DFT-r2SCAN gives monoclinic Ca6Pd3Au (space group #11) a ΔEf of -0.57 eV atom⁻¹.

DFT-r2SCAN gives tetragonal Ra2LaCu2TaO8 (space group #123) a ΔEf of -2.59 eV atom⁻¹.

DFT-r2SCAN gives tetragonal Sc2Mg2Ag2AuIn (space group #115) a ΔEf of -0.45 eV atom⁻¹.

DFT-r2SCAN gives cubic RhPdInSn (space group #216) a ΔEf of -0.41 eV atom⁻¹.